Crystal & Symmetry & Method & Result \\
\hline
rhombohedral NbMoCo10 & #148 & PBEsol & density of states within about 0.4 eV of the Fermi level 1.284 states/eV per atom; spin polarisation near the Fermi level -29.99 %; largest spin moment on one atom 1.071 μB \\
monoclinic NbSn3S5Se3 & #8 & PBEsol & density of states within about 0.4 eV of the Fermi level 0.302 states/eV per atom \\